With LDA, we obtain for CoPtSi4 (R-3m) a density of states within about 0.2 eV of the Fermi level of 0.197 states/eV per atom.
Calculations on the (0001) ScInO3 surface (R-3) (14.3 Å thin film) with SevenNet-l3i5 (machine-learned potential) yield a surface energy of 1.0 J/m².
With SCAN, we obtain for Se(Te) (next to 2 Bi and 1 Sb) in a sheet of BiSbTe3 (1 in every 12 substituted) (remark: doubtful) an ionization potential of 5.5 eV.
Calculations on a (10-10) film of PtSn (about 7 Å thick) with r2SCAN yield a work function of 4.4 eV.
With PBE, we obtain for a (010) surface slab of CoFe (parent-cubic {110} orientation, with a thickness of about 8 Å) a theoretical band gap of 0.0 eV.
Calculations on a sheet of In2SeS (R3m) (3 layers) with PET-OMAD-S+D3(BJ) (machine-learned potential) yield a cleavage energy of 0.5 J/m².
With PBEsol, we obtain for the (1 0 0) hafnium titanate surface (I-4m2) (3.9 Å thin film) an ionization potential of 7.2 eV.
With MACE-MPA-0 (machine-learned potential), we obtain for FeNi6In (P4/mmm) an elastic constant C44 of 105.8 GPa.